Calculated properties

When a (110) film of TiN (about 9 Å thick, with Hf for the outermost Ti) is calculated with PBE, the work function is 3.7 eV. When a Li2TaSbO6(11-20) slab [R-3] (film thickness 5.2 Å) is calculated with r2SCAN, the E_vac − E_CBM is 3.6 eV. When a neutral titanium antisite on the zirconium site in ZrTiSi4 [F222] (supercell size: 36 atoms, reference: pure elements) is calculated with PET-OMat-S (machine-learned potential), the ΔE_f is -0.1 eV. We ran PBE on a TaNbN2(11-20) slab [P-6m2] (film thickness 8.9 Å) and found that its N(E) within ~0.2 eV of E_F is 0.358 states/eV per atom. When a neutral tellurium vacancy in Cd2TeS [P-4m2] (supercell size: 32 atoms, reference: pure elements) is calculated with PBE, the ΔE_f is 2.1 eV. When indium incorporated on the tin sublattice in romarchite (SnO) (1/16 substitution) is calculated with r2SCAN+rVV10, the N(E) within ~0.4 eV of E_F is 0.084 states/eV per atom. We ran PBEsol on a neutral copper vacancy in CuIn2O4 [I4_1/amd] (28-atom supercell) and found that its N(E) within ~0.4 eV of E_F is 0.576 states/eV per atom, its degree of spin polarisation around E_F is -59.22 %, its cell spin magnetic moment is 5 μB and its largest local magnetic moment (spin contribution) is 0.807 μB. We ran PBEsol on KYSO [P2/m] and found that its K_0 is 54 GPa. We ran PBE on Si6GeC3Sn2 [Cm] and found that its formation enthalpy is 0.4 eV per atom. We ran PBE on the (010) surface of TaNbCN [Cm] (7.5 Å film) and found that its average nearest-neighbor distance is 2.138 Å, its film thickness measured between the outermost atomic centers is 5.825 Å and its shortest interatomic contact is 1.999 Å. When a Cs2SnI6 double perovskite(111) slab (film thickness 13.9 Å) is calculated with PBE, the E_vac − E_CBM is 5.2 eV. When CsNa3O2 [C2/m] is calculated with LDA, the average electron effective mass is 0.32 m_0. When CoNiSi4 [P4/mmm] is calculated with PBEsol, the lattice parameter along the a axis is 3.774 Å and the c-axis lattice parameter is 5.323 Å. When a (0001) film of Fe3Co2 (about 8 Å thick ({111} on the underlying cubic axes)) is calculated with PBE, the work function is 4.3 eV. We ran LDA on a 2D sheet of PtS2 [P-3m1] (3L) and found that its ionization potential is 5.6 eV. We ran RPBE+D3 on a 2D sheet of BiSb3Se2Te4 [Cm] (2L) (remark: doubtful) and found that its E_vac − E_CBM is 4.0 eV.